Computed values

HSE06 predicts that PdSiS₃ in #12 has an ε_inf of 6.06, a refractive index of 2.46, an optical birefringence of 0.734, a normal-incidence reflectivity from ε∞ of 0.178 and an optical polarizability of 15.5 Å³ per formula unit. r2SCAN gives FeAsP in #31 an ε_inf of 20.3, a vibrational part of the static dielectric constant of 12.8, a refractive index of 4.51, an optical birefringence of 0.395, a normal-incidence reflectivity from ε∞ of 0.406 and an optical polarizability of 8.54 Å³ per formula unit. HSE06 gives YOF in #61 an ε_inf of 3.12, a refractive index of 1.77, an optical birefringence of 0.034, a normal-incidence reflectivity from ε∞ of 0.077 and an optical polarizability of 3.90 Å³ per formula unit. As measured, YOF (orthorhombic) has a refractive index of 1.76 (at 589 nm). HSE06 predicts that VNaF₄ in #14 has an ε_inf of 2.14, a refractive index of 1.46, an optical birefringence of 0.027, a normal-incidence reflectivity from ε∞ of 0.035 and an optical polarizability of 5.06 Å³ per formula unit. r2SCAN gives Ti₂La₂SiO₉ in #12 an ε_inf of 4.54, a vibrational part of the static dielectric constant of 27.3, a refractive index of 2.13, an optical birefringence of 0.135, a normal-incidence reflectivity from ε∞ of 0.131 and an optical polarizability of 22.6 Å³ per formula unit. HSE06 predicts that AuAsOS in #4 has an ε_inf of 4.84, a refractive index of 2.20, an optical birefringence of 0.223, a normal-incidence reflectivity from ε∞ of 0.141 and an optical polarizability of 12.3 Å³ per formula unit. HSE06 predicts that garnet-type In₂Ca₃Si₃O₁₂ has an ε_inf of 3.12, a refractive index of 1.77, an optical birefringence of 0.000, a normal-incidence reflectivity from ε∞ of 0.077 and an optical polarizability of 23.2 Å³ per formula unit. Experimentally, In2Ca3Si3O12 (Ia-3d) has a refractive index of 1.775 (at 589 nm). HSE06 gives La₂CF₂ in #164 an ε_inf of 6.10, a refractive index of 2.47, an optical birefringence of 0.585, a normal-incidence reflectivity from ε∞ of 0.179 and an optical polarizability of 13.7 Å³ per formula unit. HSE06 gives Ag₂P₂O₇ in #15 an ε_inf of 4.04, a refractive index of 2.01, an optical birefringence of 0.214, a normal-incidence reflectivity from ε∞ of 0.112 and an optical polarizability of 17.8 Å³ per formula unit. r²SCAN and r²SCAN+rVV10 gives Cd₃HgS₄ in #215 an ε_inf of 6.26, a vibrational part of the static dielectric constant of 5.15, a refractive index of 2.50, an optical birefringence of 0.000, a normal-incidence reflectivity from ε∞ of 0.184 and an optical polarizability of 30.6 Å³ per formula unit. HSE06 predicts that NaH₂PO₄·H₂O in #33 has an ε_inf of 2.16, a refractive index of 1.47, an optical birefringence of 0.034, a normal-incidence reflectivity from ε∞ of 0.036 and an optical polarizability of 7.22 Å³ per formula unit. In experiments on it, the refractive index is 1.4852 (orthorhombic, at 589 nm). In experiments on NaPO3(H2O)2 (triclinic), the size of the birefringence is 0.009 (at 589 nm). r2SCAN predicts that SnBa₂O₂Se₂ in #139 has an ε_inf of 5.98, a vibrational part of the static dielectric constant of 14.4, a refractive index of 2.44, an optical birefringence of 0.221, a normal-incidence reflectivity from ε∞ of 0.176 and an optical polarizability of 23.5 Å³ per formula unit. HSE06 gives double perovskite MnNiSm₂O₆ an ε_inf of 5.48, a refractive index of 2.34, an optical birefringence of 0.037, a normal-incidence reflectivity from ε∞ of 0.161 and an optical polarizability of 16.0 Å³ per formula unit. HSE06 gives GaZn₂SbO₆ in #146 an ε_inf of 4.01, a refractive index of 2.00, an optical birefringence of 0.031, a normal-incidence reflectivity from ε∞ of 0.111 and an optical polarizability of 12.5 Å³ per formula unit. HSE06 predicts that CoBa₂SbO₆ in #139 has an ε_inf of 4.96, a refractive index of 2.23, an optical birefringence of 0.239, a normal-incidence reflectivity from ε∞ of 0.145 and an optical polarizability of 18.2 Å³ per formula unit. HSE06 predicts that rhombohedral ZrCoF₆ has an ε_inf of 2.15, a refractive index of 1.47, an optical birefringence of 0.005, a normal-incidence reflectivity from ε∞ of 0.036 and an optical polarizability of 8.01 Å³ per formula unit. r2SCAN predicts that YRb₃F₆ in #225 (remark: has imaginary modes) has an ε_inf of 1.96, a refractive index of 1.40, an optical birefringence of 0.000, a normal-incidence reflectivity from ε∞ of 0.028, an optical polarizability of 12.6 Å³ per formula unit and a wavenumber of the highest-lying longitudinal polar phonon of 487 cm-1. r²SCAN and r²SCAN+rVV10 gives C2H4Cl2Pt in P-1 an ε_inf of 3.41, a vibrational part of the static dielectric constant of 0.42, a refractive index of 1.85, an optical birefringence of 0.298, a normal-incidence reflectivity from ε∞ of 0.088 and an optical polarizability of 12.8 Å³ per formula unit. r2SCAN predicts that Li2GeO3 in Cmc21 has an ε_inf of 2.86, a vibrational part of the static dielectric constant of 3.55, a refractive index of 1.69, an optical birefringence of 0.035, a normal-incidence reflectivity from ε∞ of 0.066 and an optical polarizability of 5.79 Å³ per formula unit. As measured, it has a refractive index of 1.73 (orthorhombic, at 589 nm). HSE06 gives GaTlTe₂ in #140 an ε_inf of 11.2, a refractive index of 3.35, an optical birefringence of 0.149, a normal-incidence reflectivity from ε∞ of 0.292 and an optical polarizability of 22.6 Å³ per formula unit. HSE06 gives alpha-BaHfP₂O₈ an ε_inf of 2.72, a refractive index of 1.65, an optical birefringence of 0.019, a normal-incidence reflectivity from ε∞ of 0.060 and an optical polarizability of 15.6 Å³ per formula unit. r2SCAN gives GaPt₂Hf₂Sb in #122 an ε_inf of 15.4, a vibrational part of the static dielectric constant of 3.93, a refractive index of 3.92, an optical birefringence of 0.010, a normal-incidence reflectivity from ε∞ of 0.352 and an optical polarizability of 24.2 Å³ per formula unit. HSE06 gives Ni₅O₈ in #166 an ε_inf of 7.14, a refractive index of 2.67, an optical birefringence of 0.933, a normal-incidence reflectivity from ε∞ of 0.207 and an optical polarizability of 21.4 Å³ per formula unit. r2SCAN gives MgP₆N₁₂H₄ in #64 an ε_inf of 3.81, a vibrational part of the static dielectric constant of 4.37, a refractive index of 1.95, an optical birefringence of 0.077, a normal-incidence reflectivity from ε∞ of 0.104 and an optical polarizability of 25.3 Å³ per formula unit.